Task: estimate the PBEsol with spin–orbit coupling + Landauer transport result for C at the Σ3 (110) twist grain boundary in bcc W (interstitial, 1.17 solute atoms per nm²) (remark: the same calculation in r2SCAN missed its lab check on pure metals' clean boundaries; the functionals differ widely on the added resistance; may not be converged).
Answer: specific resistance added to the clean boundary's -0.16 fΩ m², specific resistance 1.49 fΩ m², mean electron reflection probability 52.7 % and Landauer conductance per area 0.3543 ×10¹⁵ S/m²